DFT results

Crystal, Symmetry, Functional, Unit-cell edge length a [angstrom], c lattice constant [angstrom], D_calc [g/cm³], Average nearest-neighbor distance [angstrom], Shortest V–neighbor distance in the first coordination shell [angstrom], Longest V–neighbour distance in the first coordination sphere [angstrom]
NbW2VS8, "P3m1, #156", PBE+D3(BJ), 3.187, 23.84, 6.082, 2.405, 2.353, 2.357